{"formula": "unsupported (111) nanosheet comprising 8 cationic layers of c-ZrO2 (Fm-3m)", "case": "bare, held to its symmetry", "xc": "r2SCAN+rVV10", "remark": "not checked against measurements; keeps its phase only while its symmetry is held", "mean bond length of O bound to 3 cations (at the surface) [Å]": 2.22, "mean Bader charge of O bound to 3 cations (at the surface) [e]": -1.35, "mean bond length of O bound to 4 cations (at the surface) [Å]": 2.19, "mean Bader charge of O bound to 4 cations (at the surface) [e]": -1.35}
{"formula": "suspended 5-cation-layer-thick membrane cut parallel to the (011) plane of polar orthorhombic HfO2 (Pmn2_1)", "case": "indexed on a 3.4 × 5.1 × 3.8 Å cell, with 4 H2O taken up on each face per 43 Å² cell, faces named by its polarization as cut", "xc": "r2SCAN+rVV10", "remark": "not checked against measurements; the film left that phase as it relaxed, and what it became depends on the search", "mean bond length of O bound to 3 cations (at the polarization's positive face) [Å]": 2.11, "mean Bader charge of O bound to 3 cations (at the polarization's positive face) [e]": -1.31, "mean bond length of O bound to 4 cations (at the polarization's positive face) [Å]": 2.18, "mean Bader charge of O bound to 4 cations (at the polarization's positive face) [e]": -1.35, "mean bond length of OH bound to 1 cation (at the polarization's positive face) [Å]": 2.12, "mean Bader charge of OH bound to 1 cation (at the polarization's positive face) [e]": -0.70}
{"formula": "unsupported (101) nanosheet comprising 5 cationic layers of t-Hf0.5Zr0.5O2 (P42/nmc)", "case": "indexed on a 3.6 × 3.6 × 5.2 Å cell, Hf and Zr in alternate planes, with 5 H2O taken up on each face per 45 Å² cell", "xc": "r2SCAN+rVV10", "remark": "not checked against measurements; some molecules are loosely bound and turn easily; sensitive to the arrangement of H", "mean bond length of O bound to 3 cations (at the face with the higher vacuum level) [Å]": 2.11, "mean Bader charge of O bound to 3 cations (at the face with the higher vacuum level) [e]": -1.31, "mean bond length of O bound to 4 cations (at the face with the higher vacuum level) [Å]": 2.21, "mean Bader charge of O bound to 4 cations (at the face with the higher vacuum level) [e]": -1.34, "mean bond length of OH bound to 1 cation (at the face with the higher vacuum level) [Å]": 2.11, "mean Bader charge of OH bound to 1 cation (at the face with the higher vacuum level) [e]": -0.69}